LAK on r2SCAN geometries run on amorphous InZnO_x (In/Zn = 1/5), O atom (bonded to 1 In and 3 Zn; 3.76 Å from the defect) at an O vacancy (charge +2; the missing O was bonded to 3 In and 1 Zn; nearest metals In at 2.3 Å, In at 2.4 Å, In at 2.7 Å, Zn at 2.8 Å and Zn at 3.2 Å) (remark: such values missed their lab check; a learned potential made the glass) finished: ¹⁷O quadrupole coupling C_Q (eQV_zz/h) = 2.74 MHz
r2SCAN meta-GGA run on amorphous oxide with a metal composition of In:Ga:Zn = 2:1:3, O atom (bonded to 1 In, 1 Ga and 1 Zn; 2.93 Å from the defect) at an O vacancy holding one H (charge -1; as H on metal; the missing O was bonded to 2 In, 1 Ga and 1 Zn; nearest metals In at 1.8 Å, In at 2.2 Å, Ga at 2.4 Å, Zn at 2.8 Å and Zn at 3.4 Å) (remark: such values missed their lab check; a learned potential made the glass; it may ionize in a larger cell; metals trap two of the electrons, and in HSE06 such forms are almost never as stable as charge +1; includes a lasting rearrangement of the glass) finished: ¹⁷O quadrupole coupling C_Q (eQV_zz/h) = 4.65 MHz, electric field gradient asymmetry parameter = 0.11
HSE06 on r2SCAN geometries run on amorphous InZnO_x (In/Zn = 1/3), O atom (bonded to 1 In and 3 Zn; 3.00 Å from the defect) at an O vacancy with one H 3.4 Å away (charge -1; as H on metal; the missing O was bonded to 4 Zn; the metals nearest to the vacant site are In at 1.8 Å, Zn at 1.9 Å, Zn at 1.9 Å, Zn at 2.7 Å and Zn at 3.1 Å) (remark: such values missed their lab check; a learned potential made the glass; it may ionize in a larger cell; metals trap two of the electrons, and in HSE06 such forms are almost never as stable as charge +1) finished: ¹⁷O quadrupole coupling C_Q (eQV_zz/h) = 2.20 MHz
r2SCAN with semicore states run on amorphous InGaO_x (In/Ga = 2/1), O atom (bonded to 1 In and 2 Ga at 1.83 to 2.21 Å), quenched structure 4, no defects (remark: such values missed their lab check; a learned potential made the glass) finished: ¹⁷O quadrupole coupling C_Q (eQV_zz/h) = 4.94 MHz
LAK on r2SCAN geometries run on amorphous InZnO_x (In/Zn = 1/2), O atom (bonded to 4 Zn; 2.93 Å from the defect) at an O vacancy holding two H (charge +2; as one H on metal and a hydroxyl; the missing O was bonded to 2 In and 2 Zn; nearest metals Zn at 1.9 Å, In at 2.4 Å, Zn at 2.7 Å, In at 2.7 Å and Zn at 3.1 Å) (remark: such values missed their lab check; a learned potential made the glass) finished: ¹⁷O quadrupole coupling C_Q (eQV_zz/h) = -3.50 MHz
LAK on r2SCAN geometries run on amorphous InGaO_x (In/Ga = 1/5), O atom (bonded to 3 Ga; 2.93 Å from the defect) at an O vacancy holding one H (charge -1; as H on metal; the missing O was bonded to 1 In and 2 Ga; nearest metals Ga at 1.6 Å, Ga at 2.0 Å, In at 2.2 Å, Ga at 3.3 Å and Ga at 3.3 Å) (remark: such values missed their lab check; a learned potential made the glass; metals trap two of the electrons, and in HSE06 such forms are almost never as stable as charge +1) finished: ¹⁷O quadrupole coupling C_Q (eQV_zz/h) = 5.28 MHz
LAK on r2SCAN geometries run on amorphous oxide with a metal composition of In:Ga:Zn = 1:1:2, O atom (bonded to 1 Ga and 2 Zn; 3.06 Å from the defect) at an O vacancy (charge +2; the missing O was bonded to 1 Ga and 3 Zn; nearest metals Zn at 2.2 Å, Zn at 2.3 Å, Zn at 2.3 Å, Ga at 2.7 Å and Zn at 3.2 Å) (remark: such values missed their lab check; a learned potential made the glass) finished: ¹⁷O quadrupole coupling C_Q (eQV_zz/h) = 4.18 MHz
HSE06 on r2SCAN geometries run on amorphous oxide with a metal composition of In:Ga:Zn = 10:1:1, O atom (bonded to 4 In; 3.85 Å from the defect) at an O vacancy holding one H (charge -1; as H on metal; the missing O was bonded to 4 In; nearest metals In at 1.7 Å, In at 1.9 Å, In at 2.6 Å, In at 2.6 Å and In at 4.0 Å) (remark: such values missed their lab check; a learned potential made the glass; it may ionize in a larger cell; metals trap two of the electrons, and in HSE06 such forms are almost never as stable as charge +1) finished: ¹⁷O quadrupole coupling C_Q (eQV_zz/h) = 1.87 MHz
r2SCAN meta-GGA run on amorphous GaZnO_x (Ga/Zn = 5/1), O atom (bonded to 3 Ga; 3.75 Å from the defect) at an O vacancy holding one H (charge -1; as H on metal; the missing O was bonded to 2 Ga and 1 Zn; nearest metals Ga at 1.4 Å, Ga at 1.8 Å, Zn at 2.8 Å, Ga at 3.2 Å and Ga at 3.3 Å) (remark: such values missed their lab check; a learned potential made the glass; metals trap two of the electrons) finished: ¹⁷O quadrupole coupling C_Q (eQV_zz/h) = 6.59 MHz, electric field gradient asymmetry parameter = 0.53
LAK on r2SCAN geometries run on amorphous Ga-Zn oxide (Ga:Zn = 2:1), O atom (bonded to 3 Ga and 1 Zn; to 3 Ga without the defect; 2.14 Å from the defect) at an O vacancy (charge +2; the missing O was bonded to 2 Ga and 1 Zn; nearest metals Ga at 1.9 Å, Ga at 2.2 Å, Zn at 2.5 Å, Ga at 3.4 Å and Ga at 3.5 Å) (remark: such values missed their lab check; a learned potential made the glass) finished: ¹⁷O quadrupole coupling C_Q (eQV_zz/h) = 2.29 MHz
LAK on r2SCAN geometries run on amorphous In-Zn oxide (In:Zn = 2:1), O atom (bonded to 2 In and 2 Zn at 2.06 to 2.16 Å), defect-free, quenched sample 5 (remark: such values missed their lab check; a learned potential made the glass) finished: ¹⁷O quadrupole coupling C_Q (eQV_zz/h) = -1.66 MHz
r2SCAN meta-GGA run on amorphous InGaZnO4 (cooled at 270 K/ps), O atom (bonded to 1 In, 1 Ga and 2 Zn; 2.75 Å from the defect) at interstitial H (charge -1; as a hydroxyl; nearest metals In at 2.4 Å, In at 2.6 Å, Zn at 2.6 Å, Zn at 2.8 Å and Ga at 2.9 Å) (remark: such values missed their lab check; a learned potential made the glass; it may ionize in a larger cell; metals trap two of the electrons, and in HSE06 such forms are almost never as stable as charge +1; includes a lasting rearrangement of the glass) finished: ¹⁷O quadrupole coupling C_Q (eQV_zz/h) = -2.47 MHz, electric field gradient asymmetry parameter = 0.57